r2SCAN run on Fe3Zn9Zr (C2/m) finished: principal component of the electric field gradient at the zirconium site = 7.13 ×10²¹ V/m², EFG asymmetry (Zr) = 0.34, size of the Zr NMR quadrupolar coupling C_Q = 30.4 MHz, highest pure quadrupole resonance frequency of zirconium = 8.91 MHz
r2SCAN shifted to the HSE06 gap run on O12PuTm6 (R-3) (remark: 4f levels left out) finished: theoretical absorption onset relative to the band gap = 0.76 eV, direct absorption edge (α = 10 μm⁻¹) = 4.20 eV, absorption coefficient at 589 nm from direct transitions = 0.00 per μm, ideal solar cell efficiency η (thickness L = 0.5 μm, direct absorption) = 2.2 %
r2SCAN run on GaScTiZn (F-43m) finished: average volume per atom = 17.0 A^3/atom
r2SCAN+rVV10 run on AgLaSr2Te4 (P2/m) finished: electron effective mass along the b axis = 0.31 m0, m_e* along [101] = 0.31 m0, m_e* along [10−1] = 6.0 m0